As4Te4 (P21/c, No. 14), (22-1) surface plane by r2SCAN+rVV10 → specific surface energy 0.2 J m-2